Simulation summary

Compound, Space group, Functional, Surface energy γ [J m⁻²]
Y8CoNi8Bi7(210) slab, "F-43m, #216", DFT-r2SCAN, 1.2